{"formula": "H interstitial near the GeO2–Ge(111) interface", "case": "5.8 Å into the amorphous GeO2 from interface 1, bonded to 1 O at charge +1, bonded to 1 O at charge -1", "xc": "DFT-HSE06", "remark": "one site in one model; shallow levels aren't counted; includes a wider rearrangement of the stack; its depth differs with its charge", "thermodynamically stable charge state across the entire band gap of Ge [e]": 1}
{"formula": "near-interfacial oxygen vacancy in the Al2O3/Ge(001) system", "case": "6.0 Å into the amorphous Al2O3 from interface 1, the upper (001) face of Ge against Al2O3, at a site bonded to 3 Al", "xc": "HISS", "remark": "one site in one model; shallow levels aren't counted; includes a wider rearrangement of the stack; a lower structure may be missing", "thermodynamically stable charge state across the entire band gap of Ge [e]": 2}